trigonal HfSn2SSe5 in P3m1; r2SCAN+rVV10; hole effective mass (harmonic mean over directions) 0.549 m0